Computed values

Task: estimate the DFT-r2SCAN result for an O atom (bonded to 2 Ga and 1 Zn; 3.34 Å from the defect) at an O vacancy (charge 0; the missing O was bonded to 2 In and 1 Ga; nearest metals Zn at 1.5 Å, Ga at 1.8 Å, In at 2.2 Å, In at 2.4 Å and In at 3.7 Å) in amorphous In-Ga-Zn oxide (In:Ga:Zn = 1:2:1) (remark: not checked against measurements; a learned potential made the glass; with the core hole its sign may differ).
Answer: O 1s binding energy shift without final-state effects, relative to the O average in the defect-free film 0.39 eV and initial-state O 1s core-level binding energy shift relative to the same atom in the defect-free structure 0.16 eV

Q: What does DFT-r2SCAN give for an O atom (bonded to 1 In and 2 Zn; to 1 In and 3 Zn without the defect; 1.53 Å from the defect) at interstitial H (charge -1; as a hydroxyl; nearest metals Zn at 2.3 Å, Zn at 2.5 Å, Zn at 2.7 Å, In at 2.7 Å and In at 2.7 Å) in non-crystalline In-Zn oxide of metal composition In:Zn = 1:3 (remark: not checked against measurements; a learned potential made the glass; it may ionize in a larger cell; metals trap two of the electrons, and in HSE06 such forms are almost never as stable as charge +1; without the cell's charged background, about 0.2 eV higher per unit of positive charge; with the core hole its sign may differ)?
A: The O 1s binding energy shift without final-state effects, relative to the O average in the defect-free film is -0.16 eV and the initial-state O 1s core-level binding energy shift relative to the same atom in the defect-free structure is -1.08 eV.

Task: estimate the DFT-r2SCAN result for an O atom (bonded to 3 In and 1 Zn; 3.40 Å from the defect) at interstitial H (charge -1; as H on metal; nearest metals Zn at 2.0 Å, In at 2.0 Å, Zn at 2.0 Å, Zn at 2.3 Å and Zn at 3.1 Å) in non-crystalline In-Zn oxide of metal composition In:Zn = 2:1 (remark: not checked against measurements; a learned potential made the glass; it may ionize in a larger cell; usually not the lowest form at this charge; without the cell's charged background, about 0.2 eV higher per unit of positive charge; with the core hole its sign may differ).
Answer: O 1s binding energy shift without final-state effects, relative to the O average in the defect-free film -0.09 eV and initial-state O 1s core-level binding energy shift relative to the same atom in the defect-free structure -0.03 eV

Task: estimate the DFT-r2SCAN result for an O atom (bonded to 1 In and 3 Zn; 3.05 Å from the defect) at interstitial H (charge +1; as a hydroxyl; nearest metals In at 2.4 Å, Zn at 2.4 Å, Zn at 2.5 Å, Zn at 2.6 Å and Zn at 2.7 Å) in amorphous In-Ga-Zn oxide (In:Ga:Zn = 2:1:3) (remark: not checked against measurements; a learned potential made the glass; without the cell's charged background, about 0.2 eV higher per unit of positive charge; with the core hole its sign may differ).
Answer: O 1s binding energy shift without final-state effects, relative to the O average in the defect-free film -0.60 eV and initial-state O 1s core-level binding energy shift relative to the same atom in the defect-free structure 0.06 eV

Task: estimate the DFT-r2SCAN result for an O atom (bonded to 3 Ga; 2.83 Å from the defect) at an O vacancy holding two H (charge 0; as two H on metals; the missing O was bonded to 3 Ga; nearest metals Ga at 2.0 Å, Ga at 2.1 Å, Ga at 2.5 Å, Ga at 3.4 Å and In at 3.5 Å) in non-crystalline In-Ga oxide of metal composition In:Ga = 1:5 (remark: not checked against measurements; a learned potential made the glass; with the core hole its sign may differ).
Answer: O 1s binding energy shift without final-state effects, relative to the O average in the defect-free film -0.01 eV and initial-state O 1s core-level binding energy shift relative to the same atom in the defect-free structure -0.06 eV

Q: What does DFT-r2SCAN give for an O atom (bonded to 4 In; 3.93 Å from the defect) at interstitial H (charge -1; as H on metal; nearest metals In at 1.7 Å, In at 2.0 Å, In at 3.0 Å, In at 3.3 Å and In at 3.4 Å) in non-crystalline In-Ga oxide of metal composition In:Ga = 3:1 (remark: not checked against measurements; a learned potential made the glass; usually not the lowest form at this charge; without the cell's charged background, about 0.2 eV higher per unit of positive charge; with the core hole its sign may differ)?
A: The O 1s binding energy shift without final-state effects, relative to the O average in the defect-free film is -0.05 eV and the initial-state O 1s core-level binding energy shift relative to the same atom in the defect-free structure is -0.12 eV.

Q: What does DFT-r2SCAN give for an O atom (bonded to 2 In and 1 Ga; 3.44 Å from the defect) at an O vacancy holding one H (charge +1; as H on metal; the missing O was bonded to 2 In, 1 Ga and 1 Zn; nearest metals In at 2.0 Å, In at 2.1 Å, Ga at 2.7 Å, Zn at 2.9 Å and Zn at 3.0 Å) in amorphous indium gallium zinc oxide with an atomic ratio of In:Ga:Zn = 3:2:1 (remark: not checked against measurements; a learned potential made the glass; without the cell's charged background, about 0.2 eV higher per unit of positive charge; with the core hole its sign may differ)?
A: The O 1s binding energy shift without final-state effects, relative to the O average in the defect-free film is 0.04 eV and the initial-state O 1s core-level binding energy shift relative to the same atom in the defect-free structure is -0.06 eV.

Q: What does DFT-r2SCAN give for an O atom (bonded to 1 In and 2 Ga; 2.73 Å from the defect) (the lower in shift of 2 such) at an O vacancy holding two H (charge +2; as one H on metal and a hydroxyl; the missing O was bonded to 1 In, 2 Ga and 1 Zn; nearest metals Ga at 1.8 Å, Ga at 2.3 Å, In at 2.4 Å, Zn at 2.8 Å and Ga at 3.4 Å) in amorphous indium gallium zinc oxide with an atomic ratio of In:Ga:Zn = 2:3:1 (remark: not checked against measurements; a learned potential made the glass; without the cell's charged background, about 0.2 eV higher per unit of positive charge; with the core hole its sign may differ)?
A: The O 1s binding energy shift without final-state effects, relative to the O average in the defect-free film is -0.44 eV and the initial-state O 1s core-level binding energy shift relative to the same atom in the defect-free structure is 0.10 eV.

Task: estimate the DFT-r2SCAN result for an O atom (bonded to 2 Ga and 1 Zn; to 2 Ga and 2 Zn without the defect; 4.00 Å from the defect) at interstitial H (charge -1; as H on metal; nearest metals Zn at 1.6 Å, Zn at 1.7 Å, Ga at 2.8 Å, Ga at 3.3 Å and Zn at 3.4 Å) in amorphous Ga-Zn oxide (Ga:Zn = 1:1) (remark: not checked against measurements; a learned potential made the glass; usually not the lowest form at this charge; includes a lasting rearrangement of the glass; without the cell's charged background, about 0.2 eV higher per unit of positive charge; with the core hole its sign may differ).
Answer: O 1s binding energy shift without final-state effects, relative to the O average in the defect-free film 0.17 eV and initial-state O 1s core-level binding energy shift relative to the same atom in the defect-free structure -0.70 eV

Q: What does DFT-r2SCAN give for an O vacancy (charge 0) in amorphous Ga-Zn oxide (Ga:Zn = 5:1) (remark: not checked against measurements; a learned potential made the glass; with the core hole its sign may differ; some sites include a lasting rearrangement of the glass)?
A: The initial-state O 1s BE shift (avg. over O within 4 Å of the defect vs. same atoms without it, avg. of 32 sites) is -0.04 eV, the initial-state O 1s core-electron binding energy shift (ΔCEBE) from the same atoms in the defect-free host, averaged over O within 4 Å of the defect, minimum of 32 sites sampled is -0.27 eV, the O 1s core-level shift ΔE_B in the initial-state approximation, averaged over all O within 4 Å of the defect and referenced to those atoms without the defect (highest value among 32 sites) is 0.10 eV and the 1σ of the initial-state O 1s ΔBE across 32 sites (mean over O within 4 Å of the defect, vs. the same atoms without the defect) is 0.08 eV.

Task: estimate the DFT-r2SCAN result for an O atom (bonded to 3 Ga; 3.41 Å from the defect) at interstitial H (charge +1; as a hydroxyl; nearest metals Ga at 2.3 Å, Ga at 2.4 Å, Ga at 2.7 Å, Ga at 3.0 Å and Ga at 3.0 Å) in amorphous indium gallium zinc oxide with an atomic ratio of In:Ga:Zn = 1:4:1 (remark: not checked against measurements; a learned potential made the glass; without the cell's charged background, about 0.2 eV higher per unit of positive charge; with the core hole its sign may differ).
Answer: O 1s binding energy shift without final-state effects, relative to the O average in the defect-free film -0.19 eV and initial-state O 1s core-level binding energy shift relative to the same atom in the defect-free structure -0.07 eV

Task: estimate the DFT-r2SCAN result for an O atom (bonded to 2 In and 1 Ga; 3.18 Å from the defect) at an O vacancy holding two H (charge +2; as one H on metal and a hydroxyl; the missing O was bonded to 2 Ga; nearest metals Ga at 1.8 Å, Ga at 2.0 Å, Ga at 2.7 Å, In at 3.3 Å and In at 3.5 Å) in non-crystalline In-Ga oxide of metal composition In:Ga = 1:2 (remark: not checked against measurements; a learned potential made the glass; without the cell's charged background, about 0.2 eV higher per unit of positive charge; with the core hole its sign may differ).
Answer: O 1s binding energy shift without final-state effects, relative to the O average in the defect-free film -0.20 eV and initial-state O 1s core-level binding energy shift relative to the same atom in the defect-free structure -0.02 eV

Q: What does DFT-r2SCAN give for an O atom (bonded to 2 In and 1 Zn; 3.85 Å from the defect) at an O vacancy with one H 2.3 Å away (charge -1; as H on metal; the missing O was bonded to 1 In and 2 Ga; the metals nearest to the vacant site are Ga at 1.7 Å, In at 1.7 Å, Ga at 2.2 Å, Zn at 3.2 Å and In at 3.2 Å) in amorphous In-Ga-Zn oxide (In:Ga:Zn = 2:1:1) (remark: not checked against measurements; a learned potential made the glass; it may ionize in a larger cell; metals trap two of the electrons, and in HSE06 such forms are almost never as stable as charge +1; without the cell's charged background, about 0.2 eV higher per unit of positive charge; with the core hole its sign may differ)?
A: The O 1s binding energy shift without final-state effects, relative to the O average in the defect-free film is -0.30 eV and the initial-state O 1s core-level binding energy shift relative to the same atom in the defect-free structure is 0.03 eV.

Task: estimate the DFT-r2SCAN result for an O atom (bonded to 4 Zn; 2.71 Å from the defect) at interstitial H (charge +1; as a hydroxyl; nearest metals Zn at 2.2 Å, Zn at 2.4 Å, Zn at 2.6 Å, Zn at 2.7 Å and In at 2.8 Å) in non-crystalline In-Zn oxide of metal composition In:Zn = 1:5 (remark: not checked against measurements; a learned potential made the glass; without the cell's charged background, about 0.2 eV higher per unit of positive charge; with the core hole its sign may differ).
Answer: O 1s binding energy shift without final-state effects, relative to the O average in the defect-free film 0.19 eV and initial-state O 1s core-level binding energy shift relative to the same atom in the defect-free structure -0.07 eV

Q: What does DFT-r2SCAN give for an O atom (bonded to 2 In and 1 Ga; 2.54 Å from the defect) at interstitial H (charge -1; as H on metal; nearest metals In at 1.8 Å, In at 2.1 Å, Ga at 2.7 Å, In at 3.2 Å and Ga at 3.4 Å) in non-crystalline In-Ga oxide of metal composition In:Ga = 1:1 (remark: not checked against measurements; a learned potential made the glass; usually not the lowest form at this charge; includes a lasting rearrangement of the glass; without the cell's charged background, about 0.2 eV higher per unit of positive charge; with the core hole its sign may differ)?
A: The O 1s binding energy shift without final-state effects, relative to the O average in the defect-free film is 0.10 eV and the initial-state O 1s core-level binding energy shift relative to the same atom in the defect-free structure is -0.11 eV.

Task: estimate the DFT-r2SCAN result for an O atom (bonded to 1 In and 3 Zn; 3.15 Å from the defect) at an O vacancy holding two H (charge +2; as one H on metal and a hydroxyl; the missing O was bonded to 2 In and 1 Zn; nearest metals Zn at 1.9 Å, In at 2.0 Å, In at 2.0 Å, In at 3.2 Å and Zn at 3.9 Å) in non-crystalline In-Zn oxide of metal composition In:Zn = 1:2 (remark: not checked against measurements; a learned potential made the glass; without the cell's charged background, about 0.2 eV higher per unit of positive charge; with the core hole its sign may differ).
Answer: O 1s binding energy shift without final-state effects, relative to the O average in the defect-free film -0.10 eV and initial-state O 1s core-level binding energy shift relative to the same atom in the defect-free structure 0.03 eV